Computed values

crystal & case & theory & remark & result \\
\hline
bare TiN(100) & reaction Mo(CO)6 → Mo(CO)5* + CO* at a full inhibitor layer of acetylacetone (enol) (bound by Hacac → C5H7O2* + ½ H2; 3.4 per nm²), less one molecule per cell,, 1.78 nm² cell & rev-vdW-DF2//r2SCAN+rVV10 & not checked against measurements; the top may be a constrained point on the way into the layer & transition-state energy (relative to the separated reactants) 0.44 eV; activation barrier (from the adsorbed state) 0.69 eV; shift of the transition-state energy by the inhibitor (inhibited less uninhibited surface, each at its best site) 1.01 eV \\
bare Cu(111) & reaction Ru(chd)(CO)3 → Ru(CO)3* + chd* (Ru(chd)(CO)3 = tricarbonyl(1,3-cyclohexadiene)ruthenium) at a full inhibitor layer of aniline (bound by aniline → C6H6N* + ½ H2; 5.4 per nm²), 1.48 nm² cell & r2SCAN+rVV10 & not checked against measurements; a surface atom is drawn up, over an unknown barrier; from a constrained structure, not a true saddle & transition-state energy (relative to the separated reactants) 3.05 eV; activation barrier (from the adsorbed state) 3.51 eV; shift of the transition-state energy by the inhibitor (inhibited less uninhibited surface, each at its best site) 4.13 eV \\
amorphous SiO2 with 4.1 OH per nm² & reaction O-H* + Ir(MeCp)(chd) → O-Ir(chd)* + MeCpH (Ir(MeCp)(chd) = (1,3-cyclohexadiene)(methylcyclopentadienyl)iridium) at a full inhibitor layer of (dimethylamino)trimethylsilane (bound by SiMe3(NMe2) + H* → SiC3H9* + C2H7N; 2.8 per nm²), less one molecule per cell,, 1.45 nm² cell & rev-vdW-DF2//r2SCAN+rVV10 & not checked against measurements; one patch of a glass that a learned potential made; the slab has a lower form & transition-state energy (relative to the separated reactants) 1.35 eV; activation barrier (from the adsorbed state) 1.97 eV; shift of the transition-state energy by the inhibitor (inhibited less uninhibited surface, each at its best site) 0.57 eV; reaction energy (from the separated reactants to the adsorbed products) 0.67 eV; reaction energy (from the separated reactants to the separated products) 1.35 eV \\
bare W(110) & reaction Hf(NMe2)4 → Hf(NMe2)3* + NMe2* (Hf(NMe2)4 = tetrakis(dimethylamido)hafnium) at a full inhibitor layer of tris(dimethylamino)(methyl)silane (bound by SiMe(NMe2)3 → SiC5H15N2* + C2H6N*; 1.3 per nm²), 1.48 nm² cell & rev-vdW-DF2//r2SCAN+rVV10 & not checked against measurements; the inhibitors move aside, over an unknown barrier & transition-state energy (relative to the separated reactants) 2.12 eV; activation barrier (from the adsorbed state) 2.92 eV; shift of the transition-state energy by the inhibitor (inhibited less uninhibited surface, each at its best site) 5.12 eV; reaction energy (from the separated reactants to the adsorbed products) 1.42 eV \\
molybdenum (110) surface with an ordered (2×1) oxygen adlayer in three-fold hollows at half-monolayer coverage & reaction Hf(NMe2)4 → C8H23HfN4* + H* (by C-H scission, on the surface's metal atoms; Hf(NMe2)4 = tetrakis(dimethylamido)hafnium) at a full inhibitor layer of aniline (bound by aniline → C6H6N* + ½ H2; 3.9 per nm²), less one molecule per cell,, A = 1.82 nm² per cell & optB88-vdW//r2SCAN+rVV10 & not checked against measurements & transition-state energy (relative to the separated reactants) -0.57 eV; activation barrier (from the adsorbed state) 0.55 eV; shift of the transition-state energy by the inhibitor (inhibited less uninhibited surface, each at its best site) 1.66 eV; reaction energy (from the separated reactants to the adsorbed products) -0.86 eV \\
uncovered cubic TaN(100) in a distorted form & reaction [C6H5N]H* + MoO2Cl2 → [C6H5N]MoO2Cl* + HCl at a full inhibitor layer of aniline (bound by aniline → C6H6N* + ½ H2; 3.9 per nm²), A = 1.54 nm² per cell & r2SCAN+rVV10 & not checked against measurements; from a constrained structure, not a true saddle; its electronic state is in doubt; the ideal slab's distortion is peculiar to this cell & transition-state energy (relative to the separated reactants) 1.26 eV \\
OH/H-terminated Si$_{0.5}$Ge$_{0.5}$(100) (Si-OH and Ge-H on every dimer, alternating from side to side along the row) & reaction O-H* + Hf(NMe2)4 → O-Hf(NMe2)3* + HNMe2 (Hf(NMe2)4 = tetrakis(dimethylamido)hafnium) at a full inhibitor layer of (dimethylamino)trimethylsilane (bound by SiMe3(NMe2) + H* → SiC3H9* + C2H7N; 3.3 per nm²), less one molecule per cell,, A = 1.22 nm² per cell & HSE06-D3(BJ)//r2SCAN+rVV10 & not checked against measurements; from a constrained structure, not a true saddle; one random arrangement of the alloy & transition-state energy (relative to the separated reactants) -0.65 eV; activation barrier (from the adsorbed state) 0.20 eV \\
hydroxyl-covered wurtzite ZnO(0001) (bridging OH coverage 5.6 nm⁻²) & reaction O-H* + Hf(NMe2)4 → O-Hf(NMe2)3* + HNMe2 (Hf(NMe2)4 = tetrakis(dimethylamido)hafnium) at a full inhibitor layer of (dimethylamino)trimethylsilane (bound by SiMe3(NMe2) + H* → SiC3H9* + C2H7N; 2.8 per nm²), A = 1.44 nm² per cell & HSE06-D3(BJ)//r2SCAN+rVV10 & not checked against measurements; the polar slab has an unscreened field & transition-state energy (relative to the separated reactants) 2.45 eV; activation barrier (from the adsorbed state) 3.06 eV; shift of the transition-state energy by the inhibitor (inhibited less uninhibited surface, each at its best site) 5.52 eV; reaction energy (from the separated reactants to the adsorbed products) 1.65 eV; reaction energy (from the separated reactants to the separated products) 0.84 eV \\
Cu2O(100) with 5.6 bridging OH per nm² (a model of copper's native oxide) & reaction O-[C6H11]* + Ru(EtCp)2 → O-Ru(EtCp)* + [C6H11]EtCp (Ru(EtCp)2 = bis(ethylcyclopentadienyl)ruthenium) at a full inhibitor layer of 3-hexyne (bound by hexyne + H* → C6H11*; 2.8 per nm²), 1.43 nm² cell & rev-vdW-DF2//r2SCAN+rVV10 & not checked against measurements; from a constrained structure, not a true saddle & transition-state energy (relative to the separated reactants) 4.45 eV; activation barrier (from the adsorbed state) 5.08 eV \\
hydroxylated monoclinic ZrO2(-111), with 4.5 bridging OH per nm² & reaction O-H* + MoO2(acac)2 → O-MoO2(acac)* + Hacac (MoO2(acac)2 = bis(acetylacetonato)dioxomolybdenum), 1.33 nm² cell & HSE06-D3(BJ)//r2SCAN+rVV10 & r2SCAN+rVV10 missed its lab check on barriers & transition-state energy (relative to the separated reactants) -1.32 eV \\
amorphous HfO$_{2}$ with 6.7 OH/nm² & reaction O-H* + Hf(NMe2)4 → O-Hf(NMe2)3* + HNMe2 (Hf(NMe2)4 = tetrakis(dimethylamido)hafnium) at a full inhibitor layer of FC6H4NH2 (bound by FC6H4NH2 + OH* → C6H5NF* + H2O; 3.3 per nm²), less one molecule per cell,, A = 1.19 nm² per cell & optB88-vdW//r2SCAN+rVV10 & not checked against measurements; one patch of a glass that a learned potential made & transition-state energy (relative to the separated reactants) -0.70 eV; activation barrier (from the adsorbed state) 0.72 eV; shift of the transition-state energy by the inhibitor (inhibited less uninhibited surface, each at its best site) 1.32 eV; reaction energy (from the separated reactants to the adsorbed products) -1.69 eV; reaction energy (from the separated reactants to the separated products) -1.43 eV \\
hydroxylated rutile SnO2(110), with 4.7 terminal OH and 4.7 bridging OH per nm² & reaction O-[C3H9Si]* + Ru(EtCp)2 → O-Ru(EtCp)* + [C3H9Si]EtCp (Ru(EtCp)2 = bis(ethylcyclopentadienyl)ruthenium) at a full inhibitor layer of (dimethylamino)trimethylsilane (bound by SiMe3(NMe2) + H* → SiC3H9* + C2H7N; 2.3 per nm²), 1.29 nm² cell & optB88-vdW//r2SCAN+rVV10 & not checked against measurements; from a constrained structure, not a true saddle; sensitive to the slab's thickness & transition-state energy (relative to the separated reactants) 4.92 eV; activation barrier (from the adsorbed state) 5.61 eV \\